{"formula": "amorphous InGaZnO4 of low density (4.75 g/cm³)", "case": "Zn atom (bonded to 3 O and 1 H; to 4 O without the defect; 1.86 Å from the defect) at an O vacancy holding two H (charge 0; as two H on metals; the missing O was bonded to 1 In and 3 Zn; nearest metals Zn at 1.9 Å, In at 2.0 Å, Zn at 2.1 Å, Zn at 2.9 Å and Zn at 3.1 Å)", "xc": "LAK on r2SCAN geometries", "remark": "such values missed their lab check; a learned potential made the glass", "⁶⁷Zn NQCC (C_Q) [MHz]": 28.7}
{"formula": "amorphous In-Zn oxide (In:Zn = 1:3)", "case": "Zn atom (bonded to 4 O at 1.92 to 2.10 Å), defect-free, quenched sample 1", "xc": "r2SCAN with semicore states", "remark": "such values missed their lab check; a learned potential made the glass", "⁶⁷Zn NQCC (C_Q) [MHz]": 37.5}
{"formula": "amorphous oxide with a metal composition of In:Ga:Zn = 1:3:2", "case": "Zn atom (bonded to 4 O at 1.90 to 2.04 Å), defect-free, quenched sample 7", "xc": "r2SCAN with semicore states", "remark": "such values missed their lab check; a learned potential made the glass", "⁶⁷Zn NQCC (C_Q) [MHz]": 23.9}
{"formula": "amorphous oxide with a metal composition of In:Ga:Zn = 1:1:2", "case": "Zn atom (bonded to 4 O; 2.47 Å from the defect) at an O vacancy holding two H (charge +2; as one H on metal and a hydroxyl; the missing O was bonded to 2 In and 2 Zn; nearest metals Zn at 1.8 Å, In at 2.1 Å, In at 2.4 Å, Zn at 3.0 Å and Ga at 3.4 Å)", "xc": "LAK on r2SCAN geometries", "remark": "such values missed their lab check; a learned potential made the glass", "⁶⁷Zn NQCC (C_Q) [MHz]": -16.7}